Simulation summary

NaTl5Br6 in C2/m was studied in r²SCAN+rVV10, where its electron effective mass for density of states calculations equals 0.79 m_0, its effective DOS N_c (T = 300 K) equals 1.7e+19 cm^-3, its energy separation to the next conduction band equals 0.92 eV, its hole effective mass equals 0.91 m_0, its valence band DOS mass equals 1.3 m_0 and its valence band effective density of states N_v at room temperature equals 3.8e+19 cm^-3. Within r²SCAN+rVV10, TaRb2I2Br4 in Fmmm is found to have an electron effective mass for density of states calculations of 2.0 m_0, an effective DOS N_c (T = 300 K) of 7e+19 cm^-3, an energy separation to the next conduction band of the same spin of 0.22 eV, a hole effective mass of 11 m_0, a valence band DOS mass of 10 m_0 and a valence band effective density of states N_v at room temperature of 8.1e+20 cm^-3. PuPm2Cs2S6 in C2/m was studied in r²SCAN+rVV10, where its electron effective mass for density of states calculations equals 16 m_0, its effective DOS N_c (T = 300 K) equals 1.6e+21 cm^-3, its energy separation to the next conduction band of the same spin equals 0.18 eV, its hole effective mass equals 2.5 m_0, its valence band DOS mass equals 2.6 m_0 and its valence band effective density of states N_v at room temperature equals 1e+20 cm^-3. Sr(NH2)2 in P21/c was studied in r²SCAN, where its electron effective mass for density of states calculations equals 0.47 m_0, its effective DOS N_c (T = 300 K) equals 8e+18 cm^-3, its energy separation to the next conduction band equals 2.28 eV, its hole effective mass equals 1.5 m_0, its valence band DOS mass equals 5.2 m_0 and its valence band effective density of states N_v at room temperature equals 3e+20 cm^-3. Within r²SCAN+U, HfTaVO6 in P42nm is found to have an electron effective mass for density of states calculations of 5.1 m_0, an effective DOS N_c (T = 300 K) of 2.9e+20 cm^-3, an energy separation to the next conduction band of the same spin of 0.02 eV, a hole effective mass of 14 m_0, a valence band DOS mass of 9.4 m_0 and a valence band effective density of states N_v at room temperature of 7.3e+20 cm^-3. Within r²SCAN+U, FeMn3KO8 in Cm is found to have an electron effective mass for density of states calculations of 6.9 m_0, an effective DOS N_c (T = 300 K) of 4.6e+20 cm^-3, an energy separation to the next conduction band of the same spin of 0.04 eV, a hole effective mass of 6.6 m_0, a valence band DOS mass of 8.6 m_0 and a valence band effective density of states N_v at room temperature of 6.4e+20 cm^-3. Zn6VO16P3 in P1 was studied in r²SCAN, where its electron effective mass for density of states calculations equals 9.9 m_0, its effective DOS N_c (T = 300 K) equals 7.8e+20 cm^-3, its energy separation to the next conduction band equals 0.06 eV, its hole effective mass equals 5.9 m_0, its valence band DOS mass equals 7.0 m_0 and its valence band effective density of states N_v at room temperature equals 4.7e+20 cm^-3. Within r²SCAN+rVV10, TcS2O8 in C2/c is found to have an electron effective mass for density of states calculations of 19 m_0, an effective DOS N_c (T = 300 K) of 2.1e+21 cm^-3, an energy separation to the next conduction band of the same spin of 0.04 eV, a hole effective mass of 24 m_0, a valence band DOS mass of 21 m_0 and a valence band effective density of states N_v at room temperature of 2.4e+21 cm^-3. Rb2MoOCl5 in I4mm was studied in r²SCAN+U+rVV10, where its electron effective mass for density of states calculations equals 5.7 m_0, its effective DOS N_c (T = 300 K) equals 3.5e+20 cm^-3, its energy separation to the next conduction band of the same spin equals 0.02 eV, its hole effective mass equals 4.1 m_0, its valence band DOS mass equals 6.3 m_0 and its valence band effective density of states N_v at room temperature equals 4e+20 cm^-3. NiCuF4 in Pc was studied in r²SCAN+U, where its electron effective mass for density of states calculations equals 16 m_0, its effective DOS N_c (T = 300 K) equals 1.6e+21 cm^-3, its energy separation to the next conduction band of the same spin equals 2.48 eV, its hole effective mass equals 12 m_0, its valence band DOS mass equals 14 m_0 and its valence band effective density of states N_v at room temperature equals 1.3e+21 cm^-3. Within r²SCAN+U, Cs2UBr5Cl in I4mm is found to have an electron effective mass for density of states calculations of 7.7 m_0, an effective DOS N_c (T = 300 K) of 5.4e+20 cm^-3, an energy separation to the next conduction band of the same spin of 0.00 eV, a spin splitting between the conduction band edges of 0.98 eV, a hole effective mass of 8.7 m_0 and a valence band DOS mass of 3.7 m_0. LaPuN2I in P21/m was studied in r²SCAN, where its electron effective mass for density of states calculations equals 16 m_0, its effective DOS N_c (T = 300 K) equals 1.5e+21 cm^-3, its energy separation to the next conduction band of the same spin equals 0.00 eV, its hole effective mass equals 38 m_0, its valence band DOS mass equals 13 m_0 and its valence band effective density of states N_v at room temperature equals 1.1e+21 cm^-3.